Calculated properties

Formula; Case; Theory; Remark; C_Q (e²qQ/h) of ¹⁷O [MHz]; η (EFG)
amorphous InGaZnO4 quenched at 3 K/ps; "O atom (bonded to 4 Zn; 2.91 Å from the defect) at an O vacancy (charge +2; the missing O was bonded to 2 In, 1 Ga and 1 Zn; nearest metals Zn at 2.0 Å, In at 2.4 Å, Ga at 2.6 Å, In at 2.8 Å and Zn at 3.2 Å)"; DFT (r2SCAN); "such values missed their lab check; a learned potential made the glass"; 1.54; 0.62